Simulation summary

Task: estimate the r²SCAN result for the recoil ejection of SiH from the surface of initially bare Si(100), with buckled dimers (p(2×2)), then modified (added H: 5.1 per nm²) (kick along the outward normal to the group SiH as a whole, which has 3 Si-Si bonds to the surface and whose Si lies 1.39 Å below the highest atom, 1.18 nm² cell at 0 K) (remark: this method missed its lab check on differences between elements' cohesive energies).
Answer: rigid separation energy of neutral SiH from the surface (no atoms relaxed) 6.97 eV